Rh6Lu2Ba (P-3m1)
functional: PBE
formation energy: -0.53 eV per atom

Lu2PoO2 (I4/mmm)
functional: r²SCAN+rVV10
formation energy: -3.09 eV per atom